ilmenite-type zinc metatitanate (R-3, rhombohedral) by DFT-PBE (remark: doubtful: it includes the strain energy of another functional's geometry) -> formation energy -2.35 eV atom⁻¹; vs measured: formation enthalpy -309.1 kcal/mol (298 K)
(110) B2 SiCo surface, thickness t = 9.8 Å by DFT-PBEsol -> N(E) within ~0.2 eV of E<sub>F</sub> 0.638 states/eV per atom, spin polarisation near the Fermi level -5.38 %, largest single-site spin moment (m<sub>max</sub>) 0.573 Bohr magnetons
BN (boron nitride), silicon-on-boron substitution (SiB) in a sheet, 11.1% Si doping by DFT-r2SCAN (remark: doubtful) -> electron affinity χ 2.48 eV
GaAl<sub>3</sub>Sb<sub>2</sub>As<sub>2</sub> (Amm2, orthorhombic), neutral antisite antimony on the aluminum sublattice (SbAl) (site 2 of 2), 32-atom host supercell by DFT-PBEsol -> avg. 1NN radial relaxation around the defect (+ outward, − inward) 0.241 Å, maximum host-atom displacement 0.317 Å